Computed values

| Formula | Case | Method | Remark | Hf 4f7/2 BE shift from the substrate signal [eV] | Hf 4f7/2 core-level shift excluding final-state screening, relative to the same line of the substrate [eV] | Final-state term of ΔEB(Hf 4f7/2) relative to the substrate peak [eV] |
|---|---|---|---|---|---|---|
| monoclinic HfO2 with a fluorinated (001) face carrying bridging fluorine at an areal density of 7.6 nm⁻² | surface Hf atom (bonded to 4 O and 2 F, and to Cl of the adsorbate; 1.1 Å below the adsorbate-free surface's top heavy atom) beside intact adsorbed HfCl4, adsorbed at a surface density of 0.95 × 10¹⁴ per cm² | r²SCAN ΔSCF on r²SCAN+rVV10 geometries | its lab check passed, but had no case like this; one of several forms of this termination; the surface is metastable, as it has a lower form; less sure for a transition metal in a compound | 0.46 | 0.31 | 0.15 |